Calculated properties

When (111) cleavage through a layer of substitutional V on Rh sites in cubic Rh (Fm-3m, #225) (4.0 V per nm² or 1 per 4 primitive cells of the plane, neutral cell, cut between atomic planes 2.19 Å apart, with V on the relaxed surface after cleaving) is calculated with DFT-r2SCAN (remark: r2SCAN probably overstates the clean faces' magnetism), the QTAIM atomic charge q(V) is 1.17 e, the closest V-Rh contact is 2.565 angstrom, the signed perpendicular distance Δz of V above the outermost atom of the host is -0.10 angstrom and the local magnetic moment on V is 1.34 μB.
When vanadium diffusion by exchange with a vacancy in hexagonal TaSi2 (P6222, #180) (on Ta's site, paired with a vacancy of Ta) is calculated with DFT-r2SCAN, the Bader atomic charge of vanadium in the transition-state configuration is 0.92 e, the transition-state vanadium magnetic moment is 0 μB, the V_rel (saddle point) is -1.2 Å3, the d_min(V-Si) at the TS is 2.53 angstrom and the d_min(V-Ta) at the TS is 3.24 angstrom.
When a V atom (in C3H7O2V; bonded to 2 O, and to 2 O of the surface) of the adsorbed product of the step O-VO(OiPr)2* + H → O-VO(OiPr)* + iPrOH (earlier: VO(OiPr)3 binds at O-H and loses OiPr as iPrOH) on α-cristobalite SiO2(101) surface with 4.9 single silanol groups per nm² (coverage 0.61 per nm²) is calculated with r2SCAN on r2SCAN+rVV10 geometries (remark: the product may have lower forms), the Bader atomic charge q(V) in the electronic ground state is 2.01 e, the Bader charge on V in the core-hole state, including the charge of the hole is 1.86 e, the local spin moment ms(V) in the ground state is 0.99 μB, the V local spin moment in the core-ionized state is 1.13 μB and the gain in QTAIM electron population of the adsorbate due to the core hole (exaggerates the charge transfer) is 0.42.
When vanadium at an interstitial site in tetragonal W2N (I41/amd, #141) is calculated with DFT-r2SCAN, the QTAIM atomic charge q(V) is 0.64 e, the local magnetic moment on V is 0 μB, the relaxation volume is 19.7 Å3, the closest V-N contact is 2.11 angstrom and the closest V-W contact is 2.21 angstrom.
We ran DFT-r2SCAN on V on Al's site in AuAl2 (Fm-3m) and found that its QTAIM atomic charge q(V) is 1.14 e, its local magnetic moment on V is 2.29 μB, its relaxation volume is 2.0 Å3, its closest V-Au contact is 2.62 angstrom and its closest V-Al contact is 3.00 angstrom.
We ran DFT-r2SCAN on substitutional V on the W site in amorphous Ni55W45 (mean over sites) (remark: a learned potential made the glass) and found that its electrons lost by V according to Bader charge analysis is 0.94 e, its volume assigned to vanadium by Bader partitioning of the charge density is 10.3 Å3, its magnetic moment of V is 0 μB and its distance between V and the closest atom is 2.46 angstrom.
When vanadium diffusing interstitially in cubic HfN (Fm-3m, #225) is calculated with DFT-r2SCAN, the Bader atomic charge of vanadium in the transition-state configuration is 0.91 e, the transition-state vanadium magnetic moment is 0 μB, the V_rel (saddle point) is 19.3 Å3, the d_min(V-N) at the TS is 1.80 angstrom and the d_min(V-Hf) at the TS is 2.27 angstrom.
When V on Si's site in TiSi (Pnma) is calculated with DFT-r2SCAN, the QTAIM atomic charge q(V) is -0.16 e, the local magnetic moment on V is 1.10 μB, the relaxation volume is 4.6 Å3, the closest V-Si contact is 2.46 angstrom and the closest V-Ti contact is 2.50 angstrom.